First-principles data

When a Si atom (bonded to 3 O at 1.60 to 1.63 Å and 1 Se at 2.22 Å; bonded to the added Se; 2.2 Å into the amorphous SiO2 from the interface) at an N dangling bond (backed by two Si) with Se in place of the N (charge 0; 2.1 Å into the amorphous SiO2 from the interface) in a stack of nitrided SiO2 on Si(001) is calculated with HSE06 ΔSCF (remark: atoms' shifts narrowly missed their lab check; one small model of the interface; the frozen core made Si's shifts 12% too large in test molecules), the Si 2p binding energy shift with respect to the same atom without the defect is -0.05 eV.